DFT results

| Crystal | System | Functional | Remark | Reaction barrier with respect to the adsorbed reactant [eV] |
|---|---|---|---|---|
| amorphous SiO2 with 4.1 OH per nm² | etch step (*O)2Si(OH)2 + HF(g) → (*O)SiF(OH)2 + *OH (HF breaking the Si-O back bond, with a neighbouring group of the surface as the proton's relay), at a site where one Si atom starts bonded to O at 1.60, O at 1.63, O at 1.64, O at 1.64 Å, 1.45 nm² cell | rev-vdW-DF2//r2SCAN+rVV10 | r2SCAN+rVV10 missed its lab check on barriers; one patch of a glass that a learned potential made; one site of one small amorphous model; the surface is metastable, as it has a lower form | 2.08 |